At the RPBE level, a 3-atom Ag cluster on Ru(0001), with a full layer of H in fcc hollows (no reaction with the surface) (remark: the same calculation in r2SCAN+rVV10 missed its lab check) shows an energy of the heaped or upright form less the flat-lying form of -0.27 eV.
According to r2SCAN, Zn-Hf co-doped wurtzite AlN with 8.33% Zn and 8.33% Hf on the cation sites ((0001) film, -2% epitaxial strain, one Al₄₀Zn₄Hf₄N₄₈ SQS supercell) (remark: not checked against measurements) has an a-axis length of 3.102 Å and a c-axis length of 5.084 Å.